Simulation summary

Compound; Space group; Case; Functional; Result
SrAg2Y; Fm-3m, No. 225; -; r²SCAN; average volume per atom 26.1 Å^3/atom
Ba2AuSb; Fm-3m, No. 225; -; GLLB-SC; calculated band gap 1.58 eV
chalcopyrite cadmium tin diarsenide; -; biaxial ε∥ = +0.8%, (110) plane; r²SCAN; lowest Γ-point phonon frequency excluding acoustic modes (imaginary reported as negative) 45.52 cm-1
AlIn3N2PAs; P1, No. 1; uniaxial strain ∥ [001]: -3%; r²SCAN; "E(ε) − E(0) 6.604 meV/atom; applied uniaxial stress (σ > 0 for tension) -3.597 GPa"